ωB97X-D3(BJ) run on entrance-channel complex of the gas-phase Al(CH3)2Cl + Al(C2H5)3 → Al(C2H5)(CH3)Cl + Al(C2H5)2(CH3) exchange reaction, spin-zero state finished: entropy at 298 K and 1 bar relative to the separated reactants = -206.1 J/(mol K), Cl-Al distance (additional bond between the two reactants) = 2.29 Å, Cl-Al Mayer bond order (additional bond between the two reactants) = 0.63, total Hirshfeld charge on the first reactant's atoms = -0.04 e
ωB97X-D3(BJ) run on product complex of the gas-phase ligand exchange ScCp3 + AlH3 → ScHCp2 + AlH2Cp, spin-zero state finished: entropy at 298 K and 1 bar relative to the separated reactants = -127.7 J/(mol K), Sc-Al distance (additional bond between the two reactants) = 2.84 Å, Sc-Al Mayer bond order (additional bond between the two reactants) = 0.35, Sc-H distance (additional bond between the two reactants) = 1.97 Å, Sc-H Mayer bond order (additional bond between the two reactants) = 0.40, total Hirshfeld charge on the first reactant's atoms = 0.11 e
ωB97X-D3(BJ) run on entrance-channel complex of the gas-phase WF6 + Al(C2H5)3 → W(C2H5)F5 + Al(C2H5)2F exchange reaction, spin-zero state finished: entropy at 298 K and 1 bar relative to the separated reactants = -145.9 J/(mol K), total Hirshfeld charge on the first reactant's atoms = 0.19 e
ωB97X-D3(BJ) run on entrance-channel complex of the gas-phase HfCl4 + Zn(C2H5)2 → Hf(C2H5)Cl3 + Zn(C2H5)Cl exchange reaction, spin-zero state finished: entropy at 298 K and 1 bar relative to the separated reactants = -171.2 J/(mol K), Cl-Zn distance (additional bond between the two reactants) = 2.78 Å, Cl-Zn Mayer bond order (additional bond between the two reactants) = 0.15, total Hirshfeld charge on the first reactant's atoms = -0.12 e
ωB97X-D3(BJ) run on reactant complex of the gas-phase reaction HfCp2Cl2 + Si(OH)3(Si(OH)3) → Hf(Si(OH)3)Cp2Cl + SiCl(OH)3, singlet; second reactant: a molecular model of an oxygen vacancy, which is an Si-Si bond; surface modeled: silica finished: entropy at 298 K and 1 bar relative to the separated reactants = -206.9 J/(mol K), Hf-O distance (additional bond between the two reactants) = 2.26 Å, Hf-O Mayer bond order (additional bond between the two reactants) = 0.42, total Hirshfeld charge on the first reactant's atoms = 0.00 e
ωB97X-D3(BJ) run on reactant complex of the gas-phase reaction CoCp(CO) + Si(NH2)(OSiH3)3 → CoH(NHSi(OSiH3)3)Cp(CO), triplet; second reactant: a molecular model of an amino group on oxide; surface modeled: silicon oxynitride finished: entropy at 298 K and 1 bar relative to the separated reactants = -199.0 J/(mol K), total Hirshfeld charge on the first reactant's atoms = -0.14 e, net spin population on the first reactant's atoms = 1.95
ωB97X-D3(BJ) run on the reactant complex of the gas-phase insertion NbH3Cp2 + SiH2 → NbH2(SiH3)Cp2, singlet finished: entropy at 298 K and 1 bar relative to the separated reactants = -156.0 J/(mol K), total Hirshfeld charge on the first reactant's atoms = 0.36 e
ωB97X-D3(BJ) run on the reactant complex of the gas-phase insertion Co(tmeda)Cl2 + SiCl2 → Co(SiCl3)(tmeda)Cl, quartet; tmeda: tetramethylethylenediamine finished: entropy at 298 K and 1 bar relative to the separated reactants = -187.4 J/(mol K), Co-Cl distance (shorter additional bond between the two reactants) = 2.53 Å, Co-Cl Mayer bond order (shorter additional bond between the two reactants) = 0.33, Co-Cl distance (longer additional bond between the two reactants) = 2.72 Å, Co-Cl Mayer bond order (longer additional bond between the two reactants) = 0.25, total Hirshfeld charge on the first reactant's atoms = 0.13 e
ωB97X-D3(BJ) run on an intermediate of the gas-phase ligand exchange MoBr4 + Al(CH3)2Cl → MoBr3Cl + Al(CH3)2Br, triplet, with both the old and the new bonds finished: entropy at 298 K and 1 bar relative to the separated reactants = -170.4 J/(mol K), total Hirshfeld charge on the first reactant's atoms = 0.06 e, net spin population on the first reactant's atoms = 1.94
ωB97X-D3(BJ) run on reactant complex (Mo(CO)5 + Si(NH2)(OSiH3)3 → MoH(NHSi(OSiH3)3)(CO)5, gas phase), singlet; second reactant: a molecular model of an amino group on oxide; surface modeled: silicon oxynitride finished: entropy at 298 K and 1 bar relative to the separated reactants = -192.2 J/(mol K), total Hirshfeld charge on the first reactant's atoms = -0.13 e
ωB97X-D3(BJ) run on pre-reaction adduct for gas-phase formation of Mo(OH)Cl4 and SiCl(OSiH3)3 from MoCl5 and Si(OH)(OSiH3)3, doublet; second reactant: a molecular model of a lone silanol; surface modeled: silica finished: entropy at 298 K and 1 bar relative to the separated reactants = -203.3 J/(mol K), total Hirshfeld charge on the first reactant's atoms = -0.05 e, net spin population on the first reactant's atoms = 0.98
ωB97X-D3(BJ) run on entrance-channel complex of the gas-phase CoCl2 + SiH4 → Co(SiH3)Cl + HCl silylation, spin quartet finished: entropy at 298 K and 1 bar relative to the separated reactants = -111.8 J/(mol K), Co-H distance (shorter additional bond between the two reactants) = 2.01 Å, Co-H Mayer bond order (shorter additional bond between the two reactants) = 0.18, Co-H distance (longer additional bond between the two reactants) = 2.02 Å, Co-H Mayer bond order (longer additional bond between the two reactants) = 0.18, total Hirshfeld charge on the first reactant's atoms = -0.22 e